Computed values

Ca2Zn2S3Se (space group P3m1), (11-20) surface, 6.3 Å film / DFT-LDA / calculated smallest direct gap 2.223 eV